## alpha-Al2O3, complex of a nitrogen atom occupying an oxygen lattice site and a calcium atom occupying an aluminum lattice site, charge +1, spin 1/2, about C1 symmetry, nucleus: Al with 6 O at 1.80 to 2.03 Å, 3.47 Å from the atom with the most spin
DFT-HSE06 results
remark: this charge is never the stable one
²⁷Al quadrupolar coupling constant: -4.67 MHz
nuclear quadrupole coupling asymmetry η: 0.71
net spin within the atom's Voronoi cell: 0.002 electrons
integrated s spin density inside the atomic PAW sphere: -0.001 electrons
d-orbital spin population in the atom's PAW sphere: 0.001 electrons

## the gas-phase dissociation MnCp(CO)(NCMe)⁺ → MnCp(NCMe)⁺ (rearranged) + CO, NCMe: acetonitrile
ωB97M-V//ωB97X-D3(BJ) results
remark: not checked against measurements; a ground state's spin is unsure
dissociation energy at 0 K: 0.31 eV

## wurtzite-phase Al0.75Y0.25N (0001) layer between two grounded Hf-terminated HfN (111) contacts, monodomain ordered-alloy ferroelectric (zigzag minority-cation chains) 8 cation layers thick, B1 HfN constrained to its in-plane lattice, abrupt interfaces
r2SCAN+rVV10 results
remark: not checked against measurements
normal component of the zero-field polarization for the geometry of the film's central layers, measured from the centrosymmetric layered hexagonal structure: 116.1 μC/cm2
displacement field D in the middle of the film: 117.5 μC/cm2
relative change in out-of-plane lattice spacing from bulk to film center at the same in-plane lattice: 0.0 %
bulk value of the average out-of-plane cation–anion polar shift: 0.57 Å

## 4H-CSi, complex of an interstitial fluorine atom and a silicon-on-carbon antisite, at the h site of C, total magnetic moment 1 μ_B for q = 0 and 0 μ_B for q = -1
DD-r2SCAN + one-dimensional multiphonon theory with HSE06 coupling results
remark: one charge is never the lowest (negative U); from an extrapolated curve; other routes probably dominate; such values missed their lab check badly, and real capture can be far faster
hole-capture cross section of the -1 charge state at room temperature, direct multiphonon process: 1.9e-15 cm²

## LaF3(0001), reaction La* + 3 F* + 2 NH3(g) → La vacancy + LaF(NH2)2(g) + 2 HF(g) at a top La atom (originally bonded to 9 F), 1.33 nm² cell
HSE06-D3(BJ)//r2SCAN+rVV10 results
remark: r2SCAN+rVV10 missed its lab check on which materials etch
overall reaction energy, normalized per atom removed: 8.87 eV

## beta-N4Si3, osmium atom occupying a silicon lattice site, charge -1, spin 1/2, about Cs symmetry, nucleus: Os with 5 N at 1.89 to 2.46 Å, part of the defect and with the most spin
DFT-HSE06 results
net spin within the atom's Voronoi cell: 0.655 electrons
integrated s spin density inside the atomic PAW sphere: 0.042 electrons
spin-up minus spin-down p occupation in the atom's PAW sphere: 0.019 electrons
d-orbital spin population in the atom's PAW sphere: 0.569 electrons

## MgZn3Se4 (magnesium zinc selenide) [P-43m, cubic], strontium atom occupying a zinc lattice site, ordered alloy
DFT-r2SCAN results
QTAIM charge of the Sr atom with the defect in the 0 charge state: 1.50 e

## ordered inverse spinel O4SnZn2 [P4122, tetragonal], barium atom occupying a tin lattice site
DFT-HSE06 results
photoluminescence linewidth at room temperature for recombination of a valence-band hole with the defect in charge state -2: 0.51 eV

## non-crystalline In–Ga–Zn oxide with [In]:[Ga]:[Zn] = 2:1:3, O atom (neighbours Ga at 1.84 Å (which has 4 O), Zn at 1.87 Å (4 O), In at 2.19 Å (6 O); 2.65 Å from the defect) at an O vacancy (charge +2; the missing O was bonded to 2 In and 1 Zn; nearest metals In at 2.3 Å, In at 2.5 Å, Zn at 2.8 Å, Ga at 2.9 Å and Ga at 3.0 Å), convolved with a 1 eV broadening function, energies calibrated on the observed peak of ZnO
LAK with a full core hole on r2SCAN geometries results
remark: such values missed their lab check; a learned potential made the glass
oxygen K-edge XAS onset (0.25 Mb cross-section threshold): 531.89 eV
spectral centroid Ec of the oxygen K-edge absorption in the range 528 to 548 eV: 538.45 eV
O K-edge XAS peak position (1st of 2 peaks): 534.2 eV
O K-edge absorption peak energy (2nd of 2 peaks): 545.1 eV

## bixbyite O3Y2, complex of a vacancy on the oxygen sublattice and a fluorine atom occupying an oxygen lattice site, charge 0, spin 1/2, about C1 symmetry, nucleus: O with 4 Y at 2.21 to 2.29 Å, 4.4 Å from the atom with the most spin
DD-PBE0 on HSE06 geometries results
remark: the sign means little, as η is near 1
CQ(¹⁷O): 1.10 MHz

## lone Bi ad-atom directly on NiAl(110), with no layer in between
transition-state theory on rev-vdW-DF2 with r2SCAN+rVV10's prefactor results
remark: the same calculation in r2SCAN+rVV10 missed its lab check on barriers
surface-diffusion hop rate per path, lowest-barrier direction, 25 °C: 130000 s⁻¹
surface-diffusion hop rate per path, lowest-barrier direction, 100 °C: 3.7e+06 s⁻¹
surface-diffusion hop rate per path, lowest-barrier direction, 250 °C: 1.6e+08 s⁻¹
surface-diffusion hop rate per path, lowest-barrier direction, 400 °C: 1.3e+09 s⁻¹

## GaN (gallium nitride), interstitial platinum atom, charge +3, spin 1/2, about C1 symmetry, nucleus: Pt with 6 N at 2.05 to 2.40 Å and 4 Ga at 2.40 to 2.71 Å, part of the defect and with the most spin
PBEsol on HSE06 geometries results
remark: transition-metal guests' couplings missed their lab check; this charge is never the stable one; the orbital term is left out, and may be large
¹⁹⁵Pt dipolar hyperfine constant A_dip (A∥ = A_iso + 2A_dip): 169 MHz

## an O vacancy with added H near the interface of Al2O3 on In-terminated InP(001), 0.1 Å into the amorphous Al2O3 from interface 1, the upper cation-terminated (001) face of InP against Al2O3
HISS results
remark: one site in one model; the passivant doesn't stay bonded at the defect; a nearby site is lower; a lower state of another sort isn't counted; includes a wider rearrangement of the stack; the same calculation in HSE06 missed its lab check
thermodynamic charge-state transition energy (+3/+1) from the valence band top of InP: 1.08 eV

## bare Ir(111), ordered monolayer of the thiol C12H10S (R-SH → RS* + ½ H2, R = biphenyl-4-yl), 3.93 molecules per nm², 2 per cell
r2SCAN+rVV10 on rev-vdW-DF2 geometries results
remark: this kind of calculation missed its lab check; such changes were mostly too negative
ΔΦ: -1.97 eV

## monoclinic O2Zr [P21/c, monoclinic], complex of a tantalum atom occupying a zirconium lattice site and a strontium atom occupying a zirconium lattice site, charge -2, spin 1/2, about C1 symmetry, nucleus: Zr with 7 O at 1.99 to 2.32 Å, 3.92 Å from the atom with the most spin
DFT-HSE06 results
remark: hardly checked against measurements for such a metal; the isotropic part lacks core polarization
anisotropic component (A∥ − A_iso)/2 of the ⁹¹Zr hyperfine tensor: 1.16 MHz

## reaction CH3* → CH2* + H* on Al/Ir-terminated IrAl(110) with 7.8 CH3 per nm² preadsorbed, supercell area of 1.02 nm²
r2SCAN+rVV10//rev-vdW-DF2 results
remark: not checked against measurements
surface reaction energy ΔE, each adsorbate in its own cell: -0.53 eV

## wet-chemical oxidation of the Ge-Ge bond in a GeH2(GeH3)-GeH3 cluster representing germanium by aqueous HO2⁻, +6 explicit H2O, 1 M etchant, 1-step oxidation
ωB97M-V/SMD//B3LYP-D4 results
remark: this method missed its lab check; the change with temperature is unreliable; probably too high, as this functional overestimates saddles with a long O-O bond; ωB97M-V's barriers for Ge and SiGe are far above those from measured etch rates
Gibbs free energy of activation ΔG‡ at 80 °C for the greatest climb from the reactants or any previously reached minimum: 133.0 kJ/mol
log10 of the reaction rate per bond in 1/s from the Eyring equation at 80 °C with 1 M etchant: -6.8

## polar orthorhombic (Pca21) Hf0.5Zr0.5O2 with Sn on 6.25% of the cation sites, (001) layer biaxially strained by +2%, one Hf15Zr15Sn2O64 quasirandom cell, no configurational averaging
r2SCAN+rVV10 results
average length of bonds to Zr: 2.154 Å

## the gas-phase abstraction Si(CH3)4 + H → Si(CH2)(CH3)3 + H2
PW6B95-D3(BJ)//ωB97X-D3(BJ) results
enthalpy change from reactants to products at 298 K: -9.1 kJ/mol

## gas-phase dissociation SbCl3(PMe3) → SbCl3 + PMe3
B2GP-PLYP-D3(BJ)//ωB97X-D3(BJ) results
remark: not checked against measurements
energy required to break the bond at T = 0 K: 0.75 eV

## vacancy on the C sublattice near the nitrided SiO2/4H-SiC interface on the polar faces, 1.3 Å into the 4H-SiC from interface 1, the Si face, (0001), of 4H-SiC against nitrided SiO2, at a site bonded to 4 Si
DFT-HSE06 results
remark: one site in one model; this method missed its lab check
ε(0/-1) − E_VBM, 4H-SiC: 2.81 eV
E_CBM − ε(0/-1) in 4H-SiC: 0.33 eV
thermodynamic transition level ε(0/-1) relative to the valence band maximum of amorphous SiO2: 5.35 eV
CTL (0/-1) depth below the a-SiO2 CBM: 2.12 eV
ε(-1/-2) − E_VBM, 4H-SiC: 3.12 eV
E_CBM − ε(-1/-2) in 4H-SiC: 0.01 eV

## thermal ALD of Co on Co(0001) from Co(CH2CHCH2)(CO)3, then H2O2, doses: 10 Pa for 2 s then 100 Pa for 10 s, with 5 s purges
a mean-field microkinetic model on optB88-vdW//rev-vdW-DF2 (worse than guessing on published processes) results
remark: this model missed its lab check; the model has no sink for the precursor's carbon, so any that stays limits growth; saturation is unsure, as dense layers rebuild the surface; no growth of Co, with solid C favoured; that may be false, as this functional puts deposition too far uphill
net areal density of Co atoms added per cycle at 100 °C: 0.00 atoms/nm²

## Cl:Si0.5Ge0.5(100)-(2×1) with both atoms of every dimer singly Cl-terminated, C atom (in C5H5; bonded to 2 H and 2 C) of reacted MgCp2 (turned into C10H10ClMg (with Cl from the slab, on Cl and Si)), coverage = 0.82/nm2
r2SCAN ΔSCF on r2SCAN+rVV10 geometries results
remark: its lab check passed, but had no case like this; one random arrangement of the alloy; other products may be lower
C 1s BE (vs. E_vac of the adsorbate-free surface, one-point calibration to experiment): 290.28 eV

## gaseous BH(OiPr), name: hydrido(isopropoxo)boron
binary-encounter-Bethe (BEB) theory on G0W0 levels//ωB97X-D3(BJ) results
remark: not checked against measurements
total ionization cross section at an incident electron energy of 8 eV: 0.0109 Å²
total ionization cross section at an incident electron energy of 10 eV: 0.266 Å²
total ionization cross section at an incident electron energy of 12 eV: 0.504 Å²
total ionization cross section at an incident electron energy of 15 eV: 1.43 Å²
total ionization cross section at an incident electron energy of 20 eV: 4.12 Å²
total ionization cross section at an incident electron energy of 30 eV: 8.21 Å²